Simulation summary

Compound	Space group	System	Method	Remark	Result
ordered Sc0.6In0.4N	R-3m, no. 166	(0001) in-plane biaxial strain of +1.5%	MACE-MPA-0+D3(BJ) (machine-learned potential)	-	energy relative to the unstrained cell 7.316 meV/atom; mean in-plane stress, positive in tension 6.466 GPa
ordered In0.125Ga0.875P0.125As0.875	Cm, no. 8	+3% (001) biaxial strain, out-of-plane dimension fixed	MACE-MPA-0+D3(BJ) (machine-learned potential)	-	energy relative to the unstrained cell 20.02 meV/atom; mean in-plane stress, positive in tension 4.205 GPa
In2PBr	-	2D sheet, biaxial in-plane strain ε = -1.2%	PBE+D3(BJ)	-	energy relative to the unstrained cell 2.010 meV/atom; mean in-plane stress, positive in tension -1.024 N/m
ordered Cd0.5Zn0.5SnSb2	I-4, no. 82	uniaxially strained by -3% along [100]	MACE-MPA-0 (machine-learned potential)	-	energy relative to the unstrained cell 1.927 meV/atom; uniaxial stress, positive in tension -0.573 GPa
Ag5CuSn2	Pmm2	+1.5% uniaxial strain along [100], other dimensions held	MACE-MPA-0 (machine-learned potential)	-	energy relative to the unstrained cell 1.171 meV/atom; uniaxial stress, positive in tension 1.286 GPa
In3P2Sb	P3m1, no. 156	(0001) in-plane biaxial strain of -1%	LDA	-	energy relative to the unstrained cell 2.159 meV/atom; mean in-plane stress, positive in tension -1.268 GPa
TaS2	-	2D sheet, biaxial in-plane strain ε = +4%	r2SCAN	doubtful	energy relative to the unstrained cell 36.32 meV/atom
Pb4SnSe5	I4/mmm, no. 139	+2% (001) biaxial strain, out-of-plane dimension fixed	LAK	-	energy relative to the unstrained cell 8.770 meV/atom; mean in-plane stress, positive in tension 2.150 GPa
Li3N-type Na3N	-	applied [0001]–[1-100] shear of +3.38%	PBEsol	-	energy relative to the unstrained cell 0.694 meV/atom; shear stress 0.329 GPa
ordered Si0.5Ge0.5O2	I41md, no. 109	+2% strain along [001], no Poisson relaxation	PET-MAD-S 1.6 (machine-learned potential)	-	energy relative to the unstrained cell 6.540 meV/atom; uniaxial stress, positive in tension 12.00 GPa
BaFCl	P4/nmm, no. 129	(001) in-plane biaxial strain of +2.25%	MACE-MPA-0+D3(BJ) (machine-learned potential)	-	energy relative to the unstrained cell 4.077 meV/atom; mean in-plane stress, positive in tension 1.172 GPa
CaZnFe4O8	R3m	-4.5% uniaxial strain along [1-100]	rigid-ion Morse (force field)	-	energy relative to the unstrained cell 12.62 meV/atom; uniaxial stress, positive in tension -7.747 GPa
rock salt ScN	-	applied [001]–[110] shear of +2.25%	PBE	-	energy relative to the unstrained cell 2.967 meV/atom; shear stress 3.695 GPa
NbW3S8	Pmm2, no. 25	(010) in-plane biaxial strain of +0.5%	PBE+D3(BJ)	-	energy relative to the unstrained cell 0.711 meV/atom; mean in-plane stress, positive in tension 1.385 GPa
ScPb2NbO6	Pmm2, no. 25	-3% (010) biaxial strain, out-of-plane dimension fixed	MACE-MPA-0 (machine-learned potential)	-	energy relative to the unstrained cell 20.72 meV/atom; mean in-plane stress, positive in tension -8.412 GPa
ordered W0.75Mo0.25S2	P-6m2, no. 187	(0001) in-plane biaxial strain of -1.5%	PBE+D3(BJ)	-	energy relative to the unstrained cell 7.854 meV/atom; mean in-plane stress, positive in tension -4.734 GPa